Computed values

dissociative ionization of gas-phase CoF2 by electron impact to give CoF⁺ + F + 2e⁻ | CCSD(T)//ωB97X-D3(BJ) (remark: not checked against measurements) | thermodynamic energy threshold E_thr at 0 K: 14.10 eV
reaction of liquid water with Ge(SiH3)F2-H (a cluster model of SiGe) that breaks the Ge-H bond, extra explicit H2O: 3, medium: pure water, mechanism: direct with no adduct, not the lowest path found | DLPNO-CCSD(T)/CBS//B3LYP-D4 plus ωB97M-V/SMD solvation (remark: this method missed its lab check; ωB97M-V's barriers for Ge and SiGe are far above those from measured etch rates) | overall free-energy barrier ΔG‡ (25 °C, largest climb from the reactants or any earlier minimum): 142.5 kJ/mol
amorphous 1:3:2 indium-gallium-zinc oxide, Zn atom (bonded to 4 O at 1.94 to 2.11 Å), no defects, quench #2 | LAK on r2SCAN geometries (remark: such values missed their lab check; a learned potential made the glass) | ⁶⁷Zn quadrupole coupling constant (C_Q): 22.3 MHz
the second intermediate in the aqueous cleavage of the In-As bond of In(OH)2(H2O)-AsH2 (a cluster model of InAs) by HF, 3 further explicit waters, etchant at 1 mol/L, a path on which the metal first binds the new group; at this point: with the bond whole and a new group other than water on the metal | B3LYP-D4/C-PCM | internuclear distance of the scissile In–As bond to the leaving group: 2.772 Å | In-F bond length (entering group): 2.062 Å | ∠(new bond, bond to LG): 91 degrees